{"compound": "TiN(111), with a full layer of F in the places of the next N", "system": "tricarbonyl(2,3-dimethylbutadiene)ruthenium adsorbed, 0.93 nm² cell, gas at 10 Pa", "method": "transition-state theory on optB88-vdW//r2SCAN+rVV10", "remark": "not checked against measurements", "log10 θeq of the intact molecule at 250 °C, neglecting reactions": -7.8}
{"compound": "dimerized Si(100)-(2×1) slab bearing one NH2 per dimer along one side of the row and one H per dimer along the other", "system": "tricarbonyl(2,3-dimethylbutadiene)ruthenium adsorbed, 1.18 nm² surface unit cell, gas-phase pressure of 10 Pa", "method": "transition-state theory on HSE06-D3(BJ)//r2SCAN+rVV10", "remark": "not checked against measurements", "log10 θeq of the intact molecule at 250 °C, neglecting reactions": -8.2}
{"compound": "bare Cu(111) slab", "system": "trihydrido(trimethylamine)aluminium adsorbed on a full inhibitor layer of butanethiol (bound by BuSH → C4H9S* + ½ H2; 6.1 per nm²), less one molecule per cell,, 1.48 nm² surface unit cell, gas-phase pressure of 10 Pa", "method": "transition-state theory on r2SCAN+rVV10", "remark": "not checked against measurements; it binds more strongly between the inhibitors; rates may be too high at low temperature; with estimated vibrations", "log10 θeq of the intact molecule at 250 °C, neglecting reactions": -9.2}
{"compound": "amorphous Al2O3 film surface with an areal OH density of 7.2/nm²", "system": "diethylzinc adsorbed on a full inhibitor layer of (dimethylamino)trimethylsilane (bound by SiMe3(NMe2) + H* → SiC3H9* + C2H7N; 2.7 per nm²), less one molecule per cell,, 1.11 nm² surface unit cell, gas-phase pressure of 10 Pa", "method": "transition-state theory on HSE06-D3(BJ)//r2SCAN+rVV10", "remark": "not checked against measurements; one patch of a glass that a learned potential made; the slab has a lower form; with estimated vibrations", "log10 θeq of the intact molecule at 250 °C, neglecting reactions": -2.4}
{"compound": "tungsten (110) surface with an ordered (2×1) oxygen adlayer in three-fold hollows at half-monolayer coverage", "system": "bis(ethylcyclopentadienyl)ruthenium adsorbed on a full inhibitor layer of (dimethylamino)trimethylsilane (bound by SiMe3(NMe2) → SiC3H9* + C2H6N*; 1.2 per nm²), less one molecule per cell,, 1.70 nm² surface unit cell, gas-phase pressure of 10 Pa", "method": "transition-state theory on optB88-vdW//r2SCAN+rVV10", "remark": "not checked against measurements; with estimated vibrations", "log10 θeq of the intact molecule at 250 °C, neglecting reactions": -2.4}
{"compound": "amorphous SiO2 film surface with an areal OH density of 4.1/nm²", "system": "TiBr4 adsorbed on a full inhibitor layer of (dimethylamino)trimethylsilane (bound by SiMe3(NMe2) + H* → SiC3H9* + C2H7N; 2.8 per nm²), less one molecule per cell,, 1.45 nm² surface unit cell, gas-phase pressure of 10 Pa", "method": "transition-state theory on r2SCAN+rVV10", "remark": "not checked against measurements; one patch of a glass that a learned potential made; the slab has a lower form; with estimated vibrations", "log10 θeq of the intact molecule at 400 °C, neglecting reactions": -10.1}
{"compound": "clean (100)-oriented TiC surface", "system": "bis(cyclopentadienyl)ruthenium adsorbed, 1.21 nm² surface unit cell, gas-phase pressure of 10 Pa", "method": "transition-state theory on r2SCAN+rVV10", "remark": "not checked against measurements", "log10 θeq of the intact molecule at 250 °C, neglecting reactions": -6.2}
{"compound": "amorphous Si3N4, surface groups: 4.3 NH2/nm² + 4.3 NH/nm²", "system": "HfCl4 adsorbed on a full inhibitor layer of pinacolborane (bound by HBpin + H* → BC6H12O2* + H2; 1.7 per nm²), 1.16 nm² surface unit cell, gas-phase pressure of 10 Pa", "method": "transition-state theory on HSE06-D3(BJ)//r2SCAN+rVV10", "remark": "not checked against measurements; one patch of a glass that a learned potential made; the slab has a lower form; with estimated vibrations", "log10 θeq of the intact molecule at 250 °C, neglecting reactions": 0.0}
{"compound": "Ru(0001), with a quarter layer of O in hcp hollows (2×2)", "system": "MoCl5 adsorbed, 1.01 nm² cell, gas at 10 Pa", "method": "transition-state theory on r2SCAN+rVV10", "remark": "not checked against measurements", "log10 θeq of the intact molecule at 250 °C, neglecting reactions": 0.0}
{"compound": "disordered RuO2 on Ru(0001) with an OH density of 3.8 nm⁻² (ruthenium native-oxide model)", "system": "H2 adsorbed on a full inhibitor layer of butanethiol (bound by BuSH + OH* → C4H9S* + H2O; 3.8 per nm²), 1.57 nm² surface unit cell, gas-phase pressure of 10 Pa", "method": "transition-state theory on r2SCAN+rVV10", "remark": "this method missed its lab check on layers' densities and losses; a structure isn't fully relaxed; one patch of a glass that a learned potential made", "log10 θeq of the intact molecule at 250 °C, neglecting reactions": -7.6}
{"compound": "bare C54 TiSi2(001) surface", "system": "(cyclopentadienyl)trimethoxohafnium adsorbed, 1.57 nm² surface unit cell, gas-phase pressure of 10 Pa", "method": "transition-state theory on r2SCAN+rVV10", "remark": "not checked against measurements; the slab has a lower form", "log10 θeq of the intact molecule at 250 °C, neglecting reactions": 0.0}
{"compound": "amorphous MoO3 with 4.1 OH/nm² (model of the native oxide on Mo)", "system": "MoCl5 adsorbed on a full inhibitor layer of pyridine (bound by pyridine → C5H4N* + H*; 2.0 per nm²), less one molecule per cell,, 1.46 nm² surface unit cell, gas-phase pressure of 10 Pa", "method": "transition-state theory on optB88-vdW//r2SCAN+rVV10", "remark": "not checked against measurements; its electronic state is in doubt; one patch of a glass that a learned potential made; with estimated vibrations", "log10 θeq of the intact molecule at 400 °C, neglecting reactions": -0.4}
{"compound": "hydroxylated monoclinic HfO2(-111), with 2.3 terminal OH and 2.3 bridging OH per nm²", "system": "tetrakis(dimethylamido)hafnium adsorbed on a full inhibitor layer of aniline (bound by aniline + OH* → C6H6N* + H2O; 4.6 per nm²), less one molecule per cell,, 1.31 nm² cell, gas at 10 Pa", "method": "transition-state theory on r2SCAN+rVV10", "remark": "not checked against measurements; with estimated vibrations", "log10 θeq of the intact molecule at 250 °C, neglecting reactions": -8.9}
{"compound": "native cobalt oxide, modelled as wurtzite CoO(0001) with 5.7 bridging OH/nm²", "system": "MoCl5 adsorbed on a full inhibitor layer of 3-hexyne (bound by hexyne + H* → C6H11*; 2.8 per nm²), 1.40 nm² surface unit cell, gas-phase pressure of 10 Pa", "method": "transition-state theory on HSE06-D3(BJ)//r2SCAN+rVV10", "remark": "not checked against measurements; its electronic state is in doubt; the adsorbed precursor is ionized, so this holds only at about one per cell; with estimated vibrations", "log10 θeq of the intact molecule at 400 °C, neglecting reactions": -9.0}
{"compound": "hydroxylated monoclinic ZrO2(-111), with 4.5 bridging OH per nm², carrying the product of Mo(C6H6)2 → Mo(C6H6)* + C6H6", "system": "H2 adsorbed, 1.33 nm² surface unit cell, gas-phase pressure of 10 Pa", "method": "transition-state theory on HSE06-D3(BJ)//r2SCAN+rVV10", "remark": "not checked against measurements; the precursor's own reaction is doubtful", "log10 θeq of the intact molecule at 250 °C, neglecting reactions": -7.5}
{"compound": "bare Mo(110) slab", "system": "AlCl3 adsorbed on a full inhibitor layer of aniline (bound by aniline → C6H6N* + ½ H2; 2.6 per nm²), less one molecule per cell,, 1.54 nm² surface unit cell, gas-phase pressure of 10 Pa", "method": "transition-state theory on rev-vdW-DF2//r2SCAN+rVV10", "remark": "not checked against measurements; with estimated vibrations", "log10 θeq of the intact molecule at 250 °C, neglecting reactions": 0.0}
{"compound": "distorted bare cubic TaN(100) surface", "system": "pentakis(dimethylamido)tantalum adsorbed, 1.54 nm² surface unit cell, gas-phase pressure of 10 Pa", "method": "transition-state theory on r2SCAN+rVV10", "remark": "not checked against measurements; the adsorbed molecule has a nearly broken bond; the ideal slab's distortion is peculiar to this cell", "log10 θeq of the intact molecule at 250 °C, neglecting reactions": 0.0}
{"compound": "bare Co(0001) slab", "system": "MoCl5 adsorbed on a full inhibitor layer of butanethiol (bound by BuSH → C4H9S* + ½ H2; 6.1 per nm²), 1.47 nm² surface unit cell, gas-phase pressure of 10 Pa", "method": "transition-state theory on r2SCAN+rVV10", "remark": "not checked against measurements; the adsorbed precursor is ionized, so this holds only at about one per cell; with estimated vibrations", "log10 θeq of the intact molecule at 400 °C, neglecting reactions": -4.6}
{"compound": "H-passivated Ge(100)-2×1 with each dimer atom bonded to one H", "system": "SiHCl3 adsorbed, 1.28 nm² surface unit cell, gas-phase pressure of 10 Pa", "method": "transition-state theory on rev-vdW-DF2//r2SCAN+rVV10", "remark": "not checked against measurements", "log10 θeq of the intact molecule at 250 °C, neglecting reactions": -10.3}
{"compound": "bare Ta(110) slab", "system": "bis(ethylcyclopentadienyl)ruthenium adsorbed on a full inhibitor layer of aniline (bound by aniline → C6H6N* + ½ H2; 2.4 per nm²), less one molecule per cell,, 1.23 nm² surface unit cell, gas-phase pressure of 10 Pa", "method": "transition-state theory on rev-vdW-DF2//r2SCAN+rVV10", "remark": "not checked against measurements; with estimated vibrations", "log10 θeq of the intact molecule at 250 °C, neglecting reactions": 0.0}
{"compound": "wurtzite ZnO(0001) surface hydroxylated with 5.6 OH/nm² at bridging sites", "system": "(cyclopentadienyl)tris(dimethylamido)hafnium adsorbed, 1.08 nm² surface unit cell, gas-phase pressure of 10 Pa", "method": "transition-state theory on HSE06-D3(BJ)//r2SCAN+rVV10", "remark": "not checked against measurements; a lower, reacted state exists; includes a rearrangement of the surface; the adsorbed molecule has a nearly broken bond; the polar slab has an unscreened field", "log10 θeq of the intact molecule at 250 °C, neglecting reactions": 0.0}
{"compound": "bare tetragonal W2N(001), β-Mo2N-type", "system": "HfCl4 adsorbed on a full inhibitor layer of (dimethylamino)trimethylsilane (bound by SiMe3(NMe2) → SiC5H14N* + ½ H2; 2.0 per nm²), less one molecule per cell,, 1.46 nm² surface unit cell, gas-phase pressure of 10 Pa", "method": "transition-state theory on rev-vdW-DF2//r2SCAN+rVV10", "remark": "not checked against measurements; its electronic state is in doubt; the slab has a lower form; with estimated vibrations", "log10 θeq of the intact molecule at 250 °C, neglecting reactions": 0.0}